Compound, System, Functional, Remark, Minimum bond length at the H atom (H–Ru bond) [Å], Bader charge on H [e]
H_i in a stack of amorphous SiO2 between Ru(0001) electrodes at 1.1 excess O per square nanometre, "interface 2, 3.2 Å on the electrode side, density per area 10.5×10¹³ cm⁻²", r2SCAN meta-GGA, one site in one model, 1.91, -0.24